First-principles data

We ran rev-vdW-DF2 on a single Sc_Al defect in the first atomic layer of NiAl(110) (Al/Ni termination) and found that its Sc height above the topmost atoms of the clean surface is 0.29 Å, its Sc displacement from the ideal lattice site is 0.29 Å, its Sc–Ni NN distance is 2.62 Å, its Sc–Al NN distance is 2.94 Å, its Sc Bader charge is 1.38 e and its maximum displacement of the host atoms is 0.12 Å.
We ran r²SCAN+rVV10 on wurtzite AlN with Be on 2.08% of the cation sites and O on 2.08% of the anion sites (stress-free, one quasi-random Al47BeN47O cell) (remark: this method missed its lab check) and found that its squared thickness-mode coupling factor k_t² is 7.0 %.
When Ta on W's site beside an adatom of H in free-standing monolayer 2H-WSe2 is calculated with r²SCAN+rVV10, the favoured charge state q for E_F in the middle of the gap is 0.00 e.
We ran optB86b-vdW on r²SCAN geometries on Li interstitial migration in TiTaN2 (I41/amd, tetragonal) (an ordered alloy) (remark: not checked against measurements) and found that its migration barrier in all three dimensions is 1.26 eV and its highest saddle-point energy along the Li diffusion path relative to bulk Li is 5.12 eV.
We ran RPBE//rev-vdW-DF2 on the reaction Cu(CH3C(O)CHC(CH2)O)(acac)* → Cu(acac)* + CH3C(O)CHC(CH2)O* on Al-terminated θ-CuAl2(001) (acac: acetylacetonate) (remark: this method puts whole depositions too far uphill; the surface itself rearranges; a bond is so stretched that an adsorbate may be little more than its pieces) and found that its ΔE_rxn (species adsorbed separately) is -0.90 eV.
When H2S on hydroxylated wurtzite-phase ZnO(0001) carrying 5.6 μ-OH groups per nm² (coverage 0.92 per nm², intact) is calculated with RPBE-D3//r²SCAN+rVV10 (remark: not checked against measurements; the slab has an unscreened polarization field; at best metastable, as a reacted form is lower in r2SCAN+rVV10; a bond of the surface opens), the electronic adsorption energy ΔE_ads, exothermic negative is -0.60 eV.
When the BCl* + H* -> HCl* + B* step on the Ir(111) slab is calculated with rev-vdW-DF2 (remark: this method missed its lab check; only an estimate, as no saddle converged), the activation barrier with respect to the separately adsorbed reactants is 1.90 eV.
We ran DFT-PBEsol on the band of the Si-H stretch of SiH bonded to three Si (3 modes per cell) at the reacting site before the step Cl* + H* → HCl(g) (at two bonded surface atoms (Si-Cl and Si-H)) on otherwise H-terminated Si(110) (1.3 nm² cell) and found that its average length of the stretching bonds is 1.506 Å.